Simulation summary

Formula, Space group, Case, Functional, Result, experiment
cubic BaZrO3, Pm-3m, -, HSE06, calculated direct band gap 4.98 eV, "smallest direct gap = 5.3 eV (cubic perovskite, Γ-Γ)"
ordered SrLa4Ge0.5Si2.5O13, "P1, no. 1", -, HSE06, calculated direct band gap 6.27 eV; calculated band gap in the presence of spin-orbit coupling 6.27 eV, -
Nb3AlC(130) surface, "Cmcm, no. 63", -, r²SCAN, electron work function 4.4 eV, -
MgHfO3, "R-3, no. 148", "neutral oxygen vacancy, O-rich", r²SCAN, ΔEf 7.2 eV, -